First-principles data

cubic ZrNi$_2$Zn [Fm$\bar{3}$m, no. 225] was studied in r2SCAN, where its Ni–Zn nearest-neighbor distance equals 2.62 angstrom and its Zr–Ni nearest-neighbor distance equals 2.62 angstrom.

NiAs2O4 [P42/mbc] was studied in r2SCAN+U, where its As–O nearest-neighbor distance equals 1.73 angstrom and its Ni–O nearest-neighbor distance equals 2.02 angstrom.

Within r2SCAN, tetragonal Mg$_2$Pd$_3$Cu [P4/mmm, no. 123] is found to have a Pd–Cu nearest-neighbor distance of 2.62 angstrom and a Mg–Pd nearest-neighbor distance of 2.68 angstrom.

monoclinic BaFe$_2$F$_7$ [P2$_1$/c, no. 14] was studied in r2SCAN+U, where its Fe–F nearest-neighbor distance equals 1.91 angstrom and its Ba–F nearest-neighbor distance equals 2.63 angstrom.

trigonal NaTlMn$_2$I$_8$ [P$\bar{3}$, no. 147] was studied in r2SCAN+U+rVV10, where its Mn–I nearest-neighbor distance equals 2.65 angstrom, its Na–I nearest-neighbor distance equals 3.10 angstrom and its Tl–I nearest-neighbor distance equals 4.07 angstrom.

Within r2SCAN+rVV10, tetragonal LiBaAlBi$_2$ [I$\bar{4}$m2, no. 119] is found to have an Al–Bi nearest-neighbor distance of 2.84 angstrom, a Li–Bi nearest-neighbor distance of 2.84 angstrom and a Ba–Bi nearest-neighbor distance of 3.71 angstrom.

Sr7CaCoFe7O24 [R3m] was studied in r2SCAN+U, where its Fe–O nearest-neighbor distance equals 1.90 angstrom, its Co–O nearest-neighbor distance equals 1.92 angstrom, its Ca–O nearest-neighbor distance equals 2.64 angstrom and its Sr–O nearest-neighbor distance equals 2.69 angstrom.

Within r2SCAN, triclinic Ac$_2$Ge$_2$O$_7$ [P1, no. 1] is found to have a Ge–O nearest-neighbor distance of 1.71 angstrom and an Ac–O nearest-neighbor distance of 2.46 angstrom.